## Ga₃AlP₃N (R3m)
GGA-PBEsol results
bulk modulus B0: 100 GPa

## zinc-blende CdSe, under an applied pressure of 6 GPa
GGA-PBE results
calculated minimum vertical band gap: 0.708 eV
measured: CdSe (zincblende, F-43m) at ambient pressure: band gap 1.7 eV (300 K)

## Cd2SeS (P63mc)
GGA-PBEsol results
calculated minimum vertical band gap: 0.636 eV

## AlYO₃ (R3̄c), initial space group R3̄c
MACE-MPA-0 (machine-learned potential) results
enthalpy of formation: -3.43 eV/atom
measured: AlYO3 (perovskite, Pnma): formation enthalpy -1813.4 kJ/mol, or -3.7589 eV/atom (298 K)